We ran r2SCAN on the (100) surface of Sc3S4 (C2/m) (ending in half a plane of Sc over 2 S) and found that its surface energy is 0.93 J/m².

When the (021) surface of CoPd (Cmcm) (ending in Co over Pd) is calculated with r2SCAN, the surface energy is 1.88 J/m².

We ran r2SCAN+rVV10 on the (100) face of Tb₂BaS₄ (Pnma, #62) (outermost layer Ba, subsurface S) and found that its surface energy is 0.82 J/m².

When the (101̄4) face of TiScN₂ (R3̄m, #166) (outermost layer TiScN2, subsurface TiScN2) is calculated with r2SCAN, the surface energy is 1.41 J/m².